Simulation summary

gas-phase dissociative electron attachment e⁻ + PH(OMe) → PH + OCH3⁻ | CCSD(T)//ωB97X-D3(BJ) (remark: not checked against measurements) | thermodynamic threshold (T = 0 K): 1.78 eV
gas-phase dissociative ionization e⁻ + GeMe2I → GeMe2⁺ + I + 2 e⁻ | CCSD(T)//ωB97X-D3(BJ) (remark: not checked against measurements) | thermodynamic threshold (T = 0 K): 9.79 eV